Interstitial Ru in alpha-Al2O3 in R-3c (charge +3, spin 1/2, about C1 symmetry, nucleus: Ru with 6 O at 1.93 to 2.07 Å and 1 Al at 2.26 Å, part of the defect and with the most spin) was studied in DD-PBE0 on HSE06 geometries (remark: not checked against measurements), where its ¹⁰¹Ru quadrupole coupling constant C$_Q$ equals -189 MHz.